First-principles data

We ran ωB97M-V//ωB97X-D3(BJ) on gaseous GaMe2(CO) (name: carbonyldimethylgallium) (remark: not checked against measurements) and found that its adiabatic ionization energy is 5.81 eV. When gaseous HfF4(NCMe) (name: (acetonitrile)tetrafluorohafnium) is calculated with ωB97M-V//ωB97X-D3(BJ) (remark: not checked against measurements), the adiabatic ionization energy (the cation is rearranged) is 11.14 eV, the adiabatic electron affinity is 0.72 eV and the anion vertical detachment energy is 2.79 eV.